Calculated properties

formula & symmetry & system & functional & remark & result \\
\hline
monoclinic HfO2 & P21/c & Ca on Hf's site next to Nb on Hf's site, charge -2, spin 1/2, about C1 symmetry, nucleus: O with 1 Nb at 2.03 Å and 2 Hf at 2.06 to 2.11 Å, 2.03 Å from the atom with the most spin & HSE06 & - & ¹⁷O HFC principal value A$_{ii}$ (lowest in magnitude) -4.38 MHz; principal component of A(¹⁷O) with the second-largest magnitude 6.15 MHz; ¹⁷O principal hyperfine coupling constant (largest in magnitude) 7.80 MHz; core-polarization contribution to the ¹⁷O isotropic hyperfine coupling constant 1.31 MHz \\
hexagonal La2O3 & P-3m1 & Fe on La's site, net spin 6 μB at charge +1 and 5 μB at charge 0 & HSE06 & such energies were too low in their lab check & E$_{em}$ for electron capture at q = +1 (vertical, if radiative) 3.40 eV \\
RuAl & Pm-3m & adsorbed atomic Cl on the (110) surface, unreconstructed, with the step along [1-11], on the vicinal (5 4 -1) surface with terraces 10.9 Å wide, one Cl per 10.3 Å of step, with Cl in the terrace's middle, bonded to 1 Al of the terrace & PBEsol & - & height h above the ideal (unrelaxed) terrace 2.20 Å; minimum Cl-Al distance 2.22 Å \\
α-cristobalite SiO$_{2}$(101) surface with 4.9 single silanol groups per nm² & - & Sb atom (in C5H14OSbSeSi; bonded to O and Se, and to O of the surface) of the adsorbed product of the step O-Sb(OEt)2* + Se(SiMe3)2 → O-Sb(OEt)(Se(SiMe3))* + SiMe3(OEt) (earlier: Sb(OEt)3 binds at O-H and loses OEt as EtOH), coverage 0.61 per nm² & HSE06 ΔSCF on r2SCAN+rVV10 geometries & its lab check passed, but had no case like this; its calibration, in a metal, may not carry over; the product may have lower forms; less sure, as electrons probably drifted into a level that the hole pulls down & Sb 3d5/2 binding energy (referenced to the vacuum level of the adsorbate-free surface, calibrated to one measured line) 535.99 eV \\
a 4-atom Sb cluster on bare β-Si3N4(0001) & - & lowest heaped or upright form & r2SCAN+rVV10 & the surface is metastable, as it has a lower form & shortest intracluster Sb–Sb distance 2.86 Å; closest contact with a surface N atom 2.12 Å; overall charge state of the cluster from Bader charge analysis 1.63 e; sum of the Hirshfeld spin moments of the cluster atoms 0.0 μB; E$_{adh}$ (vs. isolated cluster at its as-adsorbed geometry, positive if bound) 10.85 eV \\
W(CO)$_{6}$ on an initially clean (10$\bar{1}$0) surface of AlN & - & coverage 1.08 per nm², reacted: split into WC6O5 (on Al and N) and O (on Al), 1 C-O bond opened & r2SCAN+rVV10 & not checked against measurements; other products may be lower & reactive adsorption energy from the gas (negative if exothermic) -6.17 eV \\
amorphous Ga-Zn oxide (Ga:Zn = 5:1) & - & O atom (of a hydroxyl; neighbours Ga at 1.84 Å (which has 4 O), Ga at 1.89 Å (5 O); H at 1.044 Å; 1.04 Å from the defect) at interstitial H (charge +1; as a hydroxyl; nearest metals Ga at 2.3 Å, Ga at 2.4 Å, Zn at 2.4 Å, Ga at 2.7 Å and Ga at 2.8 Å), 1 eV broadening, energy scale calibrated to ZnO's measured peak & r2SCAN with a full core hole & such values missed their lab check; a learned potential made the glass & X-ray absorption onset E$_{onset}$ at the O K edge (0.25 Mb criterion) 534.26 eV; E$_{centroid}$ (O K-edge XAS, 528–548 eV) 540.01 eV; O K-edge XAS peak position (1st of 2 peaks) 538.7 eV; absorption peak position E$_{peak}$ at the O K edge (peak 2 of 2) 541.2 eV \\
H$_{2}$_ads → 2 H_ads on Mo(110) (preadsorbed acac, 2.3 nm⁻²) & - & 1.75 nm² cell, acac: acetylacetonate & RPBE//rev-vdW-DF2 & the layer has a lower arrangement that the search missed & forward activation barrier from the adsorbed reactant 0.02 eV; reverse barrier height, E$_{b}$,rev, from products at infinite separation on the surface 0.76 eV; apparent activation energy relative to the gas-phase reactant -0.05 eV \\
slab model of the monoclinic ZrO$_{2}$ (001) surface (P21/c, free-standing, 6 cation layers) & - & 2×1 cell, bare, doped with 1 Sr for Zr and 1 O vacancy per 54 Å² cell, dopants in the outermost cation layer & PBEsol on r2SCAN+rVV10 geometries & the same calculation in r2SCAN+rVV10 missed its lab check; the doped film is only metastable with the dopants in the middle & strontium segregation energy relative to the mid-slab position, negative values favorable -1.942 eV per Sr \\
the aqueous conversion of [Cr(NO3)(OH)(H2O)4]⁺ (octahedral, quartet, ligand bound by 1 O) to [Cr(NO3)(OH)(H2O)3]⁺ (octahedral, quartet, ligand bound by 2 O) & - & balanced by liquid water; ligand, in any protonation state: nitrate & PBE0-D3(BJ)/SMD//B3LYP-D4 with no outer waters & not checked against measurements; a structure keeps a stray imaginary mode & change in standard Gibbs free energy at 25 °C 13.8 kJ/mol \\
reaction Ni(dmap)2(g) + 5 AlH3(N(CH3)3)(g) → NiAl3(s) + 2 AlH2(dmap)(g) + 5 N(CH3)3(g) + 11/2 H2(g) & - & dmap: 1-dimethylamino-2-propoxide & RPBE//rev-vdW-DF2 & this method missed its lab check, putting depositions too far uphill & ΔE$_{el}$ for the reaction -5.01 eV; reaction free energy ΔG(T = 200 °C, p$_{i}$ = 1 bar for each gas) -9.27 eV; reaction free energy ΔG(T = 300 °C, p$_{i}$ = 1 bar for each gas) -10.09 eV; reaction free energy ΔG(T = 400 °C, p$_{i}$ = 1 bar for each gas) -10.91 eV \\
MgZnSe2 & P-4m2 & interstitial Mo, an ordered alloy & HSE06 & a lower state may be missing; this method missed its lab check on levels & emission FWHM at 300 K for hole capture in charge state +1 0.31 eV \\
amorphous multicomponent oxide with In, Ga and Zn cations in a mole ratio of 2:3:1 & - & O atom (bonded to 1 In and 2 Ga at 1.84 to 2.10 Å) (the lower in coupling of 2 such), defect-free, quenched sample 4 & LAK on r2SCAN geometries & such values missed their lab check; a learned potential made the glass; the sign means little, as η is near 1 & ¹⁷O NMR quadrupolar coupling parameter C_Q -4.83 MHz \\
the aqueous cleavage of the Si-C bond of Si(OH)3-CH3 (a cluster model of a low-k organosilicate) by OH⁻ & - & 1 further explicit water, etchant at 1 mol/L, associative path & LC-ωPBE-D3(BJ)/SMD//B3LYP-D4 & this method missed its lab check; the change with temperature is unreliable; B3LYP-D4 and ωB97M-V disagree, so the saddle may be misplaced; with so few waters the barrier may be far off & lg(k/s⁻¹) per bond from Eyring theory at 80 °C and c(etchant) = 1 mol/L -4.9 \\
RuAl(110)/SiO$_{2}$(0001) coincidence interface (α-quartz, O-terminated), Co on Ru site & - & most stable site, one solute atom per 1.26 nm², matched at 10:6 surface cells, rotated by 0°, SiO2 strained by 1.1% and -1% & r2SCAN & an idealized interface, with no sites tried inside the SiO2; the partner has distorted; the host has moments that may be an artifact; the interface was relaxed in a higher electronic state & minimum Co-O distance from the solute 2.01 Å; minimum Co-Ru distance from the solute 2.42 Å; minimum Co-Al distance from the solute 2.53 Å; QTAIM charge of the Co solute -0.16 e; m$_{Hirshfeld}$ of the Co solute 1.88 μB; site volume of the Co solute from Voronoi tessellation 14.7 Å^3 \\
pre-reaction complex of the gas-phase protolysis Al(C$_{2}$H$_{5}$)(CH$_{3}$O)$_{2}$ + CH$_{3}$OH → Al(CH$_{3}$O)$_{3}$ + C$_{2}$H$_{6}$ & - & singlet & PW6B95-D3(BJ)//ωB97X-D3(BJ) & not checked against measurements & 298 K enthalpy referenced to the isolated reactants -87.0 kJ/mol \\